Computed values

r2SCAN predicts that the cerium rhenium nitride Ce3Re2N6 (space group I4/mmm) has a V/N of 13.3 Å3/atom.
r2SCAN predicts that the La-Pd-Au-In compound LaPdAuIn2 (space group P4/nmm) has a density of electronic states at ε_F of 0.59 per eV per atom.
r2SCAN+U+rVV10 shifted to the HSE06 gap predicts that the potassium thallium molybdenum chloride KTlMoCl6 (space group P-31c) has a calculated absorption onset energy minus bandgap of 0.76 eV, an absorption threshold for vertical transitions at α = 10 μm⁻¹ of 2.93 eV, a direct optical absorption coefficient α at λ = 589 nm of 0.16 per μm and a η_max of an ideal 0.5 μm thick solar cell (direct transitions only) of 14.9 %.
r2SCAN+U predicts that SrMg2NiF8 (space group Cmmm) has a stiffness coefficient c44 of 14.6 GPa, a stiffness coefficient c55 of 54.1 GPa and a stiffness coefficient c66 of 14.8 GPa.